Calculated properties

[DFT-PBEsol] tetragonal PbTiO3, +2.4% [110] uniaxial strain: energy relative to the unstrained cell = 4.131 meV/atom
[DFT (LDA)] SnSeS, ultrathin sheet, biaxial in-plane strain ε = +1.5%: energy relative to the unstrained cell = 5.316 meV/atom, mean in-plane stress, positive in tension = 1.309 N/m
[PET-OMAD-S (machine-learned potential)] Al2AsSb in R3m, +2.25% shear strain between [1-100] and [0001]: energy relative to the unstrained cell = 1.087 meV/atom, shear stress = 0.607 GPa
[MACE-MPA-0 (machine-learned potential)] beta-quartz SiO2, +2% biaxial (10-10) strain at constant perpendicular cell length: energy relative to the unstrained cell = 10.94 meV/atom, mean in-plane stress, positive in tension = 6.057 GPa
[PET-OMat-S (machine-learned potential)] TaMoSe3Te, ultrathin sheet, biaxial in-plane strain ε = +1%: energy relative to the unstrained cell = 2.050 meV/atom, mean in-plane stress, positive in tension = 0.958 N/m
[DFT-PBE] Cd2AsBr in P3m1, +1% biaxial strain in the (0001) plane: energy relative to the unstrained cell = 1.507 meV/atom, mean in-plane stress, positive in tension = 0.739 GPa
[SevenNet-l3i5 (machine-learned potential)] GeSiO2S2 in C2, shear strain of +1.5% between the [010] and [100] directions: energy relative to the unstrained cell = 0.481 meV/atom, shear stress = 0.524 GPa
[DFT (LDA)] LiAsF6 in R-3, biaxially strained by +1.6% in the (0001) plane (remark: doubtful: the pseudopotential, basis or grid may have caused an error): energy relative to the unstrained cell = -0.079 meV/atom, mean in-plane stress, positive in tension = 0.638 GPa
[DFT-PBEsol] wurtzite BN, +1% [0001] uniaxial strain: energy relative to the unstrained cell = 1.834 meV/atom, uniaxial stress, positive in tension = 10.06 GPa
[DFT-PBEsol] beta-Si3N4 in P6_3/m, biaxially strained by -2.4% in the (0001) plane: energy relative to the unstrained cell = 20.97 meV/atom, mean in-plane stress, positive in tension = -13.63 GPa
[revPBE+D3(BJ)] InAl2As3 in P3m1, biaxially strained by -3% in the (0001) plane: energy relative to the unstrained cell = 21.28 meV/atom, mean in-plane stress, positive in tension = -4.760 GPa
[DFT-PBE] HfTiO4 in Pmn21, +1.12% shear strain between [001] and [010]: energy relative to the unstrained cell = 0.136 meV/atom, shear stress = 0.193 GPa